Computed values

When a LiOH(001)/Sr4As2O(001) junction is calculated with r²SCAN+rVV10 with HSE06 band edges, the band offset VBM(film) − VBM(substrate) is -4.14 eV and the band offset CBM(film) − CBM(substrate) is 0.302 eV.